Calculated properties

Ti diffusion along the coincidence interface of Mo(110) with Si-terminated 3C-SiC(111) (6:5 lattice match, 19.5° rotation, strains of 2.3% and 0.2% in SiC) was studied in PBEsol (remark: the same calculation in r2SCAN missed its lab check; an idealized interface; may depend on the cell's width), where its diffusion barrier of the Ti interstitial or interstitialcy along [-111] equals 1.05 eV and its diffusion barrier of the Ti interstitial or interstitialcy along [1-12] equals 1.05 eV.
Ti diffusion along the Σ17 (530)[001] symmetric tilt grain boundary in bcc Mo was studied in RPBE (remark: the same calculation in r2SCAN missed its lab check; may depend on the cell's width), where its diffusion barrier of the Ti interstitial or interstitialcy along [3-50] equals 1.76 eV.